First-principles data

Ru8Cu [I4/mmm] by DFT-r2SCAN → c33 477.2 GPa, c44 223.3 GPa, νH 0.259, aggregate compressional wave velocity VP 6.644 km s⁻¹, transverse sound velocity vt of the polycrystalline aggregate 3.791 km s⁻¹, Debye temperature from elastic constants 528.1 K
Hf3PdNi2 [P4/mmm] by DFT-PBEsol → c33 209.2 GPa, c44 45.78 GPa, νH 0.397, aggregate compressional wave velocity VP 4.062 km s⁻¹, transverse sound velocity vt of the polycrystalline aggregate 1.682 km s⁻¹, Debye temperature from elastic constants 223.8 K
Hf₂NbS₅Te [P3m1] by rVV10 → c33 47.02 GPa, c44 11.55 GPa, νH 0.248
Ti₄AlN₄ [I4/m] by DFT-r2SCAN → c33 516.9 GPa, c44 137.1 GPa, νH 0.261, aggregate compressional wave velocity VP 9.149 km s⁻¹, transverse sound velocity vt of the polycrystalline aggregate 5.203 km s⁻¹, Debye temperature from elastic constants 792.1 K
ZnHfN₂ [P3m1] by DFT-HSE06 → c33 386.6 GPa, c44 59.50 GPa, νH 0.293, aggregate compressional wave velocity VP 5.921 km s⁻¹, transverse sound velocity vt of the polycrystalline aggregate 3.205 km s⁻¹, Debye temperature from elastic constants 463.8 K
La3Cu2 [I4/mmm] by DFT-PBEsol → c33 48.69 GPa, c44 25.52 GPa, νH 0.279, aggregate compressional wave velocity VP 3.091 km s⁻¹, transverse sound velocity vt of the polycrystalline aggregate 1.710 km s⁻¹, Debye temperature from elastic constants 194.1 K
CoWAs₂ [P6₃/mmc] by DFT-r2SCAN → c33 342.7 GPa, c44 147.6 GPa, νH 0.263, aggregate compressional wave velocity VP 5.537 km s⁻¹, transverse sound velocity vt of the polycrystalline aggregate 3.139 km s⁻¹, Debye temperature from elastic constants 423.0 K
Nb₃Ta₂Mo₂ [R3̄m] by DFT-r2SCAN → c33 311.5 GPa, c44 74.16 GPa, νH 0.389, aggregate compressional wave velocity VP 4.888 km s⁻¹, transverse sound velocity vt of the polycrystalline aggregate 2.086 km s⁻¹, Debye temperature from elastic constants 271.8 K